Simulation summary

Crystal; Symmetry; Method; Fermi-level density of states [per eV per atom]
Sr3Pd2Cu; Pnma; r2SCAN meta-GGA; 0.52
Ca6La2Mn7CrO24; P-1; r2SCAN+U; 0.071
ordered Ni7Ga0.5Al0.5; No. 123; r2SCAN meta-GGA; 1.08
Mo14WNb; No. 123; r2SCAN meta-GGA; 0.45
Co4DyB4; No. 137; r2SCAN meta-GGA; 0.38
ZnRb3Br6; No. 36; r2SCAN+rVV10; 0.055
Pd2La3Ge4; No. 12; r2SCAN meta-GGA; 0.50
ZnLa2Te; No. 63; r2SCAN+rVV10; 0.65